Simulation summary

CaZn(SCN)4 [P-1]; DFT-r2SCAN; enthalpy of formation -0.2 eV/atom
Li2NiGe [No. 216]; DFT-PBEsol; enthalpy of formation -0.4 eV/atom
Re2AlSi [P4mm]; DFT-r2SCAN; enthalpy of formation -0.3 eV/atom
CaYCuAs2 [No. 160]; DFT-r2SCAN; enthalpy of formation -1.3 eV/atom
monoclinic wolframite ScNbO4; r²SCAN+rVV10; enthalpy of formation -3.4 eV/atom
w-AlN; DFT-r2SCAN; enthalpy of formation -1.6 eV/atom; vs experiment: formation enthalpy -318.6 kJ/mol, or -1.651 eV/atom (hexagonal)
MgPtGe [F-43m]; DFT-r2SCAN; enthalpy of formation -0.6 eV/atom
RhBO3 [No. 167]; DFT-r2SCAN; enthalpy of formation -1.8 eV/atom
MnGe3Te4 [No. 160]; r²SCAN+rVV10; enthalpy of formation -0.2 eV/atom
MgPdPtSn2 [No. 156]; DFT-r2SCAN; enthalpy of formation -0.6 eV/atom
CsBSe2 [No. 15]; DFT-r2SCAN; enthalpy of formation -0.8 eV/atom
Th2TlSb [No. 166]; DFT (LDA); enthalpy of formation -0.5 eV/atom